Sr3MgZn3 (space group Cmcm) | r2SCAN meta-GGA | states at the Fermi level 0.68 per eV per atom